Computed values

GeSb2Se4, atomically thin sheet by PW91 (remark: doubtful) → electron affinity χ 4.81 eV
W3MoTe8 [P-6m2] by PET-OMAD-S (machine-learned potential) (remark: doubtful: it includes the strain energy of another functional's geometry) → ΔHf -0.10 eV/atom
rhombohedral InPO3 [R3m] by PBE+D2 (remark: doubtful: it includes the strain energy of another functional's geometry) → ΔHf -1.52 eV/atom
rhombohedral PbCdS2 [R-3m] by r²SCAN (remark: doubtful: it includes the strain energy of another functional's geometry) → ΔHf -0.67 eV/atom
CuClBr, atomically thin sheet by GGA-PBEsol → DOS within ~0.2 eV of EF 1.113 states/eV per atom, spin polarisation in the vicinity of the Fermi level -76.32 %, maximum site-projected spin moment 0.455 Bohr magnetons
alpha-bismuth orthoniobate by SCAN (remark: doubtful: it includes the strain energy of another functional's geometry) → ΔHf -2.30 eV/atom
monoclinic Sn9Si7 [Cm] by PET-MAD-S 1.6 (machine-learned potential) → average volume per atom 28.2 A^3/atom
orthorhombic Rb2Na3VO4 [Ibam] by PBE+U → maximum site-projected spin moment 1.840 Bohr magnetons
cubic Si4GeC3 [P-43m] by GGA-PBE → ΔHf 0.21 eV/atom
Sc3TiN4 [Pm-3m] by RPBE (remark: without LO-TO splitting) → highest optical phonon frequency at Γ 542 1/cm
cubic SrCaTi2O6 [Fm-3m] by GGA-PBEsol → volumetric mass density 4.560 g/cm³, average distance from each atom to its closest neighbor 2.098 Å, unit-cell parameter a 7.749 Å, average nearest-neighbor distance at the 12-coordinate Ca site 2.740 Å
Ba6AgIn [P-6m2], at 1.5 GPa by MACE-MPA-0 (machine-learned potential) → average volume per atom 40.5 A^3/atom